First-principles data

Calculations on Ta on Al's site in α-Al2O3 [R-3c] (net spin 0 μB at charge +2 and 1 μB at charge +1) with HISS (remark: such values missed their lab check) yield an emission bandwidth at 0 K for hole capture by a center of charge +1 of 0.76 eV.

With HSE06 hybrid DFT, we obtain for Rh substituting for Si in 3C-carborundum [F-43m] (total magnetic moment 0 μB for q = +1 and 1 μB for q = 0) (remark: such values missed their lab check) an emission bandwidth at 0 K for hole capture by a center of charge 0 of 0.36 eV.